DFT results

Task: estimate the r²SCAN+rVV10//rev-vdW-DF2 result for ring opening of adsorbed cyclo[C(CHC)CHCHCHCH] to CHCHCHCHCCHC* on Ir(111) (remark: not checked against measurements).
Answer: reaction energy E<sub>rxn</sub>, non-interacting separate adsorbates -0.06 eV